Rb2IF in P4/mmm / WC (remark: doubtful: it includes the strain energy of another functional's geometry) / energy of mixing from RbI and RbF in the Fm-3m structure 234.3 meV/atom